Compound  Space group  System  Theory  Mean atomic volume [Å³/atom]
InAl  Pmmn  -  DFT-HSE06  22.9
K2Na2TiTe4  C222  -1% biaxial strain in the (100) plane  DFT-r2SCAN  40.2